DFT results

Compound & Symmetry & lab value & Method & Remark & Result \\
\hline
Mn₃CuRbS₄ & P2/m & - & r2SCAN & - & mass per unit volume 3.26 g/cm3; E_coh 3.89 eV per atom; density of states at the Fermi energy 0.606 per eV per atom \\
ThCaLi₂Se₄ & Pm & - & r2SCAN & - & calculated direct gap E_g^dir 2.69 eV \\
NiNaF₄ & P2₁/c & - & r2SCAN+rVV10 & the magnetic order is undecided & highest magnetic moment on any atom 0.89 μB; saturation magnetic polarisation J_s 0.17 T; energy of the lowest non-ferromagnetic order relative to the ferromagnetic state 0.0 meV per magnetic atom \\
Ag₅LiI₆ & P3m1 & - & HSE06 & - & calculated direct gap E_g^dir 2.72 eV \\
FeNiF₆ & P4/m & - & r2SCAN+U & - & total magnetic moment per atom 0.00 Bohr magnetons per atom \\
TlKRb₂Te₄ & Pm & - & r2SCAN+rVV10 & - & mass per unit volume 5.22 g/cm3; energy relative to competing phases 14 meV atom⁻¹; E_coh 2.69 eV per atom \\
FeMnNaH₇ & Imm2 & - & PBE & - & mass per unit volume 2.97 g/cm3; energy relative to competing phases 164 meV atom⁻¹; E_coh 2.47 eV per atom; density of states at the Fermi energy 0.01 per eV per atom \\
farringtonite-type Co3(PO4)2 & P21/c & density 3.8 g/cm³ (monoclinic) & r2SCAN+U & - & mass per unit volume 3.79 g/cm3; energy relative to competing phases -45 meV atom⁻¹ \\
CrKBr₃ & Pnma & - & HSE06 & - & total magnetic moment per atom 0.80 Bohr magnetons per atom \\
YO(OH) & P21/m & - & r2SCAN & - & total magnetic moment per atom 0.00 Bohr magnetons per atom \\
V₃LiO₄ & C2/m & - & r2SCAN+U & - & highest magnetic moment on any atom 1.97 μB; saturation magnetic polarisation J_s 0.00 T; energy of the lowest non-ferromagnetic order relative to the ferromagnetic state -248 meV per magnetic atom \\
U3Zr2Ir15 & P4/mmm & - & PBEsol, fully quasi-harmonic & - & average linear CTE at 300 K from full quasi-harmonic PBEsol calculations 6.8 ppm/K \\